Computed values

DFT (LDA) gives nitrogen on the oxygen site (NO) (next to 1 Ti) in Sr3Ti2O6 [I4/mmm] (dopant: N, 16.7%) an electronic density of states near the Fermi level (within about 0.4 eV) of 0.304 states/eV per atom.
LAK gives Cd substituting for Al (9-fold site) in Ti6Rh7Al16 [Fm-3m] (1 in 16) (remark: doubtful: it includes the strain energy of another functional's geometry) a ΔE_sub of 2.47 eV.
DFT (r2SCAN) gives lead on the indium site (PbIn) (site 2 of 2) in Ti12AgIn3 [P4/mmm] (1 of 6 replaced) a ΔE_sub of 0.28 eV.
DFT-PBEsol gives a (100)-oriented YMn2Si2 surface [I4/mmm] (slab thickness = 3.8 Å) a surface energy per unit area of 2.28 J/m2.